monoclinic hafnium dioxide, barium–sulfur complex (Ba(Hf)–S(O)), ground-state structure at each charge state q
functional: HSE06
remark: its two charges lie on unlike sites or axes; not checked against measurements
Fermi level above E_V at which the stable charge state changes between 0 and -2, for a hydrostatic volume change of -1.5%: 2.801 eV
Fermi level above E_V at which the stable charge state changes between 0 and -2, for a hydrostatic volume change of +1.5%: 2.747 eV
(0/-2) charge transition level above the VBM at -2% biaxial strain in the (001) plane: 3.016 eV
(0/-2) charge transition level above the VBM at +2% biaxial strain in the (001) plane: 2.603 eV
Fermi level above E_V at which the stable charge state changes between 0 and -2, at -1% strain under uniaxial stress along [100]: 2.789 eV
Fermi level above E_V at which the stable charge state changes between 0 and -2, at +1% strain under uniaxial stress along [100]: 2.753 eV

monoclinic gallia, lithium–silicon complex (Li(Ga)–Si(Ga)), ground-state structure at each charge state q
functional: HSE06
remark: the supercell may bias an open shell's anisotropy; its two charges lie on unlike sites or axes; not checked against measurements
Fermi level above E_V at which the stable charge state changes between 0 and -1, for a hydrostatic volume change of -1.5%: 1.359 eV
Fermi level above E_V at which the stable charge state changes between 0 and -1, for a hydrostatic volume change of +1.5%: 1.315 eV
(0/-1) charge transition level above the VBM at -2% biaxial strain in the (001) plane: 1.320 eV
(0/-1) charge transition level above the VBM at +2% biaxial strain in the (001) plane: 1.256 eV
Fermi level above E_V at which the stable charge state changes between 0 and -1, at -1% strain under uniaxial stress along [100]: 1.321 eV
Fermi level above E_V at which the stable charge state changes between 0 and -1, at +1% strain under uniaxial stress along [100]: 1.352 eV